Simulation summary

* Sr3Zr2O7 (space group I4/mmm, tetragonal): the RPA on formation and cohesion (on r2SCAN's orbitals) cohesive energy in the random-phase approximation 6.26 eV/atom
* ordered CoIn0.5Al0.5O3 (space group R3, rhombohedral): r2SCAN+U magnetization M 0.00 μB/atom
* CuZn2MnInO5 (space group R3m, rhombohedral): r2SCAN+U maximum on-site magnetic moment 3.99 μ_B, FM stabilisation energy against the most favourable competing order -114 meV per magnetic atom
* Be2Sc3O2N3 (space group Cmc21), (110) surface: r²SCAN surface energy σ 1.26 J/m2
* ZrWO5 (space group P-1, triclinic): r2SCAN+rVV10 atomic volume 12.2 A^3/atom
* Fe2NiSb2 (space group P-6m2): r²SCAN maximum on-site magnetic moment 2.77 μ_B, Js 0.00 T, absolute value of the spin polarization at EF 0.00 %, FM stabilisation energy against the most favourable competing order -47.7 meV per magnetic atom
* CrHfN (space group P4/nmm, tetragonal), double counting: following, bands: pbesol, kelvin: 600: PBEsol+DMFT at 600 K, paramagnetic DMFT-calculated electronic gap of the paramagnet 0.0 eV, DMFT mass enhancement 1.39, linear specific-heat coefficient γ (DMFT, per f.u.) 5.4 mJ/(mol K²), long-time μ_loc (DMFT) 0.41 μ_B, DMFT instantaneous local magnetic moment 2.07 μ_B
* Mg5Se3S2 (space group C2): r2SCAN+rVV10 magnetization M 0.00 μB/atom
* Y2O3 (space group R3, rhombohedral): r²SCAN modulus of elasticity in shear 36 GPa, Young's modulus (Y) 95 GPa; vs experiment: Y2O3 (Ia-3): Young's modulus 170 GPa (ceramic); Y2O3 (cubic, Ia-3): shear modulus 66.3 GPa
* Sr3As2 (space group R-3c, rhombohedral), (01-12)-oriented surface: r²SCAN surface energy σ 0.51 J/m2
* Zn2SiO4-II: GGA-PBEsol formation energy per atom -2.07 eV/atom; vs experiment: Zn2SiO4 (R-3): formation enthalpy -1636.7 kJ/mol, or -2.4233 eV/atom (298 K)
* Cu4PdAl5O10 (space group R-3m), u: 5.2, double counting: fixed, bands: pbesol, kelvin: 600: PBEsol+DMFT at 600 K with U = 5.2 eV and a fixed double counting, paramagnetic DMFT-calculated electronic gap of the paramagnet 0.0 eV, DMFT mass enhancement 1.05, linear specific-heat coefficient γ (DMFT, per f.u.) 6.7 mJ/(mol K²), DMFT long-time local moment along one axis in the paramagnetic state, maximum over sites 0.14 μ_B, largest DMFT instantaneous on-site magnetic moment (z component) 0.87 μ_B
* Bi (space group P-3c1): r2SCAN+rVV10 ρ_calc 8.84 g/cm³, decomposition energy (negative if stable) 83 meV/atom, cohesive energy 2.44 eV/atom, total DOS at the Fermi energy 0.15 per eV per atom; vs experiment: Bi (R-3m): cohesive energy 2.17 eV per atom (heat of sublimation); Bi (trigonal, R-3m): density 9.79 g/cm³ (single crystal, 295 K)
* MgMn4Ge3 (space group P4/nmm, tetragonal): r²SCAN maximum on-site magnetic moment 4.23 μ_B, Js 0.00 T, absolute value of the spin polarization at EF 0.00 %, FM stabilisation energy against the most favourable competing order -56 meV per magnetic atom
* Ba3YN3 (space group P63/mmc, hexagonal): r²SCAN (remark: the magnetic order is undecided) magnetization M 0.00 μB/atom
* Ti2SeS2 (space group C2/c): r2SCAN+rVV10 (remark: the magnetic order is undecided) maximum on-site magnetic moment 0.28 μ_B, Js 0.03 T, absolute value of the spin polarization at EF 9 %, FM stabilisation energy against the most favourable competing order 1 meV per magnetic atom
* NiSb3O6 (space group P2/c, monoclinic): r2SCAN+U+rVV10 formation energy per atom -1.43 eV/atom
* NiFeHTeO6 (space group P21, monoclinic): r2SCAN+U maximum altermagnetic spin splitting 0.29 eV, average AM spin splitting 0.058 eV, E(lowest non-altermagnetic order) − E(lowest altermagnetic order) 7.3 meV per magnetic atom
* CdFe2Te4 (space group I-4, tetragonal): r²SCAN ρ_calc 5.46 g/cm³, decomposition energy (negative if stable) 87 meV/atom, cohesive energy 2.93 eV/atom
* LuCuO3 (space group P63cm, hexagonal): r2SCAN+U atomic volume 11.7 A^3/atom
* AcInSeS (space group I-4m2, tetragonal): HSE theoretical E_gap 0.60 eV
* YRuO6Cl (space group P1, triclinic): r2SCAN+rVV10 formation energy per atom -1.54 eV/atom
* HfAg3 (space group Pmmn, orthorhombic): r²SCAN atomic volume 17.9 A^3/atom
* Cr5S8 (space group C2/m, monoclinic): r2SCAN+rVV10 atomic volume 17.1 A^3/atom